α-cristobalite SiO2(101) with 4.9 single silanols per nm², reaction O-H* + O-Mg(C5H5)* → (O)2Mg* + CpH (later ligand exchange; following O-H* + MgCp2 → O-Mg(C5H5)* + CpH; the grafted Mg is bonded to one O and one OH of the surface), 1.63 nm² cell by r2SCAN+rVV10 (remark: not checked against measurements; may be largely strain) => reaction energy to the separated products 0.83 eV, energy of reaction to the adsorbed products, without desorption -0.11 eV, energy change on desorption of the product molecule (adsorbed → gas) 0.94 eV
reaction 5/2 Zr(CH3O)(MeCp)2(CH3)(g) + Si2Cl6(g) → ZrSi2(s) + 3/2 ZrCl4(g) + 5 cyclo[C(CH2)CHCHCHCH](g) + 5/4 C2H2(g) + 5/2 CO(g) + 35/4 H2(g) by rev-vdW-DF2 (remark: this method missed its lab check, putting depositions too far uphill) => electronic reaction energy ΔEr 17.80 eV, reaction free energy ΔG(T = 200 °C, pi = 1 bar for each gas) 5.23 eV, reaction free energy ΔG(T = 300 °C, pi = 1 bar for each gas) 3.09 eV, reaction free energy ΔG(T = 400 °C, pi = 1 bar for each gas) 0.94 eV
rutile GeO2 (P42/mnm), Ru on Ge's site, net spin 3 μB at charge +1 and 2 μB at charge 0 by DD-r2SCAN (remark: such values missed their lab check) => ΔE_rel at q = +1, initial geometry q = 0 0.74 eV, S (q = +1, from the q = 0 geometry) 11, ħω_eff, charge state q = +1, along the +1/0 configuration coordinate 59 meV, ΔE_rel at q = 0, initial geometry q = +1 0.76 eV, S (q = 0, from the q = +1 geometry) 11, ħω_eff, charge state q = 0, along the +1/0 configuration coordinate 60 meV
TiB2 (P6/mmm), dissolved Ir, rich limits set by the pure elements or spontaneous vacancies, ignoring other compounds by RPBE on r2SCAN geometries (remark: not checked against measurements; may not be converged with the cell's size; this route is in doubt) => activation energy for interstitial diffusion at equilibrium under Ti-rich conditions, referenced to the most stable site 6.83 eV, activation energy for interstitial diffusion at equilibrium under B-rich conditions, referenced to the most stable site 9.55 eV
an O vacancy near the interface of Al2O3 on As-terminated GaAs(001), 2.5 Å into the amorphous Al2O3 from interface 1, the upper As-terminated (001) face of GaAs against Al2O3, total charge +1, reaction: H in the O vacancy → the vacancy + H on a nearby anion by r2SCAN + transition-state theory with a kT/h prefactor (remark: one path at one site in one model; the products have a lower arrangement; not checked against measurements) => log10 of the reverse-reaction rate per second with zero-point vibrational energy correction, 125 °C 7.3, log10 of the reverse-reaction rate per second with zero-point vibrational energy correction, 400 °C 9.8
ordered In₀.₂₅Al₀.₇₅P (#215), P-site H (H_P), an ordered alloy by DD-RSH-CAM => most positive stable charge 2 e
monoclinic HfO2 (P21/c), W on Hf's site next to Zr on Hf's site, charge +2 by r²SCAN => Bader charge on a single O atom at 3.0 Å from the defect centre, the lower of 2 distinct values there -1.29 e, q_Bader(O) for one atom 3.0 Å from the defect center (higher of 2 distinct values at this distance) -1.17 e, Bader charge of one O atom 3.1 Å from the defect center -1.35 e, Bader charge of one O atom 3.2 Å from the defect center -1.22 e, Bader charge of one O atom 3.7 Å from the defect center -1.35 e, Bader charge of one O atom 3.8 Å from the defect center -1.31 e
gaseous AlMe(OH2), name: aqua(methyl)aluminium by G0W0@ωB97X-D3(BJ)//ωB97X-D3(BJ) (remark: not checked against measurements) => electron binding energy of occupied level 8, numbered downward from the highest with degenerate levels taken together 34.0 eV
Be-doped tetragonal (P42/nmc) ZrO₂ with Be on 3.12% of cation sites and compensating vacancies on 1.56% of O sites, clamped to the polar phase's (001) plane at -2% biaxial strain, in its own lowest orientation, one quasi-random Zr31BeO63 cell by HSE06 on r2SCAN+rVV10 geometries (remark: not checked against measurements) => ΔE_HOMO relative to the polar Pca2_1 film, aligned at the anions -0.08 eV, CBM relative to the polar Pca21 film's CBM, anion-aligned 0.37 eV
indium gallium zinc oxide (#10), N–N defect pair (N_O–N_O), Ga and Zn ordered in rows, charge +2, spin 1, on the O site with 2 Ga and 2 Zn at a mean 1.99 Å and the O site with 3 In and 1 Zn at a mean 2.12 Å, about C1 symmetry, nucleus: Zn with 3 O at 1.89 to 2.02 Å and 2 N at 2.01 to 2.19 Å, 2.01 Å from the atom with the most spin by DD-PBE0 on HSE06 geometries (remark: the ground state is unsure; the isotropic part lacks core polarization) => ⁶⁷Zn Fermi contact parameter a -12.9 MHz, axial component (A∥ − A_iso)/2 of the ⁶⁷Zn hyperfine tensor 2.79 MHz
ordered Hf₀.₅Zr₀.₅O₂ (#7), Y–C defect pair (Y_Hf–C_O), an ordered alloy, in its lowest form at each charge by HSE06 (remark: not checked against measurements) => algebraically smallest eigenvalue of Pij, the elastic dipole tensor, in the -1 charge state with EF at the valence-band edge (positive if the crystal expands) 7.2 eV, intermediate principal value of the force dipole tensor (elastic dipole, positive for dilation of the crystal) in the -1 charge state, EF at the valence band top 11.2 eV, largest principal value of the elastic dipole tensor in charge state -1 with the Fermi level at the VBM (positive for lattice expansion) 23.9 eV
zinc-blende Si₀.₅Ge₀.₅ (#216), Si-site vanadium, an ordered alloy, charge -1, spin 1, about Td symmetry, nucleus: Si with 4 Ge at 2.39 to 2.41 Å, 3.94 Å from the atom with the most spin, mean of 12 alike by HSE06 (remark: the isotropic part lacks core polarization) => eigenvalue of A(²⁹Si) closest to zero -7.19 MHz, intermediate-magnitude principal value of the ²⁹Si hyperfine tensor -7.22 MHz, largest-magnitude principal value of the ²⁹Si hyperfine tensor -8.16 MHz
the reaction IrF6* → IrF5* + F* on Ir(211) precovered with 5.5 H per nm², 1.09 nm² cell by harmonic transition-state theory on rev-vdW-DF2 (remark: this method missed its lab check on clean surfaces' barriers; may be too fast, as any rise to the separated fragments isn't counted) => log10 of the forward rate coefficient in s⁻¹ at 200 °C 9.9, log10 of the forward rate coefficient in s⁻¹ at 300 °C 10.4, log10 of the forward rate coefficient in s⁻¹ at 400 °C 10.7, log10 of the reactive sticking coefficient at 300 °C, neglecting site blocking by the layer 0.0
β-gallium sesquioxide, N–Mg defect pair (N_O–Mg_Ga), charge 0, on the O site with 3 Ga at 1.84 to 1.94 Å and the Ga site with 6 O at 1.94 to 2.07 Å, atom: N with 1 O at 1.57 Å, 2 Ga at 1.93 Å and 1 Mg at 2.12 Å, part of the defect by HSE06 ΔSCF on r2SCAN geometries (remark: such values missed their lab check) => N 1s XPS chemical shift vs. N on the O site (q = -1) 3.39 eV
wurtzite AlN with Zn on 8.33% of the cation sites and Hf on 8.33% of the cation sites, (0001) film at +2% biaxial strain, one quasi-random Al40Zn4Hf4N48 cell, uniform polarization reversal through the layered hexagonal structure by LDA (remark: the same calculation in r2SCAN+rVV10 missed its lab check; real films switch at far lower fields) => intrinsic coercive field for forward switching, from the steepest slope of the energy path 20.5 MV/cm, ideal coercive field from the steepest point of the switching energy profile, backward 20.8 MV/cm
NO adsorbed on bare θ-TaN(0001), ending in Ta, coverage 1.12 per nm², reacted: split into N (on Ta) and O (on Ta), 1 N-O bond opened by rev-vdW-DF2 (remark: the same calculation in r2SCAN+rVV10 missed its lab check; the surface is metastable, as it has a lower form; other products may be lower) => E_ads for reactive adsorption from the gas phase (negative if exothermic) -9.14 eV
amorphous In-Ga-Zn oxide (In:Ga:Zn = 5:1:3), Ga atom (bonded to 5 O; 3.73 Å from the defect) at an O vacancy holding two H (charge +2; as one H on metal and a hydroxyl; the missing O was bonded to 2 In and 2 Zn; nearest metals In at 1.9 Å, Zn at 2.1 Å, Zn at 2.2 Å, In at 2.6 Å and Zn at 3.7 Å) by r²SCAN (remark: not checked against measurements; a learned potential made the glass; without the cell's charged background, about 0.2 eV higher per unit of positive charge; with the core hole its sign may differ) => initial-state gallium 1s core-electron binding energy minus its mean value in the film without defects -0.11 eV, initial-state Ga 1s core-level shift (CLS) from the same atom's binding energy in the pristine structure 0.15 eV
zinc-blende carborundum, C-site Sn (Sn_C), charge +3, 3 unpaired electrons by r²SCAN => Sn off-site displacement Δr 0.00 Å
Cl-covered Ge(111), reaction GeH4(g) + Cl* → GeH3* + HCl(g) (exchange with a surface group; the two bonds swap partners) at a surface Ge atom, 1.25 nm² cell by r2SCAN+rVV10 (remark: not checked against measurements) => adsorption energy prior to reaction, negative for binding -0.14 eV, energy change on going from the separated reactants to the separated products 0.01 eV
a-InGaZnO (In:Ga:Zn = 1:4:1), O atom (bonded to 2 Ga and 1 Zn; 3.75 Å from the defect) at an O vacancy holding one H (charge +1; as H on metal; the missing O was bonded to 1 In and 2 Ga; nearest metals Ga at 2.0 Å, In at 2.1 Å, Ga at 2.2 Å, Ga at 3.1 Å and In at 3.6 Å) by r²SCAN (remark: such values missed their lab check; a learned potential made the glass) => ¹⁷O NMR quadrupolar coupling parameter C_Q 5.97 MHz, quadrupole asymmetry parameter η 0.77
a-InGaZnO (In:Ga:Zn = 2:3:1), Ga atom (neighbours O at 1.85, 1.86 and 1.87 Å; H at 1.62 Å; nearest metal Ga at 3.05 Å; 1.62 Å from the defect) at an O vacancy holding one H (charge +1; as H on metal; the missing O was bonded to 2 In and 2 Ga; nearest metals Ga at 1.9 Å, Ga at 2.2 Å, In at 2.4 Å, In at 2.4 Å and Zn at 3.5 Å) by r²SCAN (remark: such values missed their lab check; a learned potential made the glass) => quadrupole interaction constant C_Q of the ⁷¹Ga nucleus 8.4 MHz, quadrupole asymmetry parameter η 0.41
a-InGaZnO (In:Ga:Zn = 2:1:3), O atom (bonded to 1 In, 1 Ga and 2 Zn; 3.15 Å from the defect) at an O vacancy holding two H (charge 0; as two H on metals; the missing O was bonded to 3 In and 1 Zn; nearest metals In at 2.0 Å, In at 2.1 Å, Zn at 2.5 Å, In at 2.6 Å and Zn at 3.2 Å) by r²SCAN (remark: such values missed their lab check; a learned potential made the glass; the sign means little, as η is near 1) => ¹⁷O NMR quadrupolar coupling parameter C_Q -1.71 MHz, quadrupole asymmetry parameter η 0.99
ordered In₀.₅Ga₀.₅As, primary knock-on arsenic atom, CuAu-ordered zinc blende structure, bonded to 2 Ga and 2 In, 144-atom cell at 0 K, kicked along [-1 0.89 0.53], 12° from pointing at a bonded neighbour, on a line that passes 0.5 Å from the Ga atom 2.4 Å ahead, one trajectory after a recoil of 10.9 eV by PBEsol on r2SCAN geometries (remark: not checked against measurements) => E_stored (relaxed defect configuration) 3.92 eV
amorphous form of In₂O₃, O atom (neighbours In at 2.11 Å (which has 5 O), In at 2.18 Å (5 O), In at 2.27 Å (6 O), In at 2.27 Å (6 O); 2.71 Å from the defect) at an O vacancy (charge 0; the missing O was bonded to 4 In; nearest metals In at 2.0 Å, In at 2.1 Å, In at 2.3 Å, In at 2.8 Å and In at 3.4 Å) by r²SCAN (remark: not checked against measurements; a learned potential made the glass; the structure isn't a minimum in HSE06; it may ionize in a larger cell; with the core hole its sign may differ) => initial-state oxygen 1s core-electron binding energy minus its mean value in the film without defects 0.61 eV, initial-state O 1s core-level shift (CLS) from the same atom's binding energy in the pristine structure 0.53 eV